{"formula": "V_Zn decorated with H near the a-HfO2/a-InGaZn4O7 interface", "case": "2.2 Å into the amorphous InGaZn4O7 from interface 1", "xc": "hybrid DFT (HSE06)", "remark": "one site in one model; the defect moves or rebonds away from this site; includes a wider rearrangement of the stack; the passivant doesn't stay bonded at the defect; not checked against measurements", "binding energy (positive if bound) relative to interstitial H 5.8 Å into the amorphous InGaZn4O7 (Fermi level at the VBM of amorphous InGaZn4O7) [eV]": 0.51, "binding energy (positive if bound) relative to interstitial H 5.8 Å into the amorphous InGaZn4O7 (Fermi level at mid-gap of amorphous InGaZn4O7) [eV]": 0.78}